Cs2CaCd2Se4 (space group C2/m) by HSE -> calculated bandgap 2.5 eV